When ordered Si0.5Ge0.5 (P3m1, No. 156) (under 4 GPa) is calculated with DFT-LDA, the mh* (harmonic average over directions) is 0.191 m_e.
We ran DFT (PBEsol) on BaSrHfZrO6 (Pmmm) (remark: doubtful) and found that its mh* (harmonic average over directions) is 1.216 m_e.
When sinoite (disilicon dinitride oxide) ([100] axis strained uniaxially by +1.2%) is calculated with DFT-LDA, the mh* (harmonic average over directions) is 2.132 m_e, the total energy per atom referenced to zero strain is 1.386 meV/atom and the longitudinal stress in uniaxial tension (+) or compression (−) is 3.308 GPa.
We ran DFT (PBEsol) on sillimanite (Al2SiO5) (-3% isotropic strain within the (100) plane) and found that its mh* (harmonic average over directions) is 2.551 m_e, its total energy per atom referenced to zero strain is 19.55 meV/atom and its direction-averaged in-plane stress σip (positive for tension) is -9.945 GPa.
We ran vdW-DF-C09 on Al2GaB3N6 (Cm, No. 8) (under uniaxial strain of +1.5% in the [010] direction, other dimensions fixed) (remark: doubtful) and found that its mh* (harmonic average over directions) is 0.792 m_e.
We ran r2SCAN+D3(BJ) on cubic perovskite rubidium trifluorozincate (+1.5% isotropic strain within the (111) plane) (remark: doubtful) and found that its mh* (harmonic average over directions) is 1.144 m_e.
We ran PBE+D3(BJ) on PbMnI4 (R-3m) and found that its mh* (harmonic average over directions) is 1.034 m_e, its shear modulus (VRH average) is 8.38 GPa, its Young's modulus (Voigt–Reuss–Hill average) is 21.45 GPa, its elastic stiffness c11 is 34.00 GPa, its elastic stiffness c12 is 13.35 GPa and its elastic stiffness c13 is 8.18 GPa.
We ran rVV10 on GaIn2LuO6 (P-6m2, No. 187) (remark: doubtful) and found that its mh* (harmonic average over directions) is 2.165 m_e.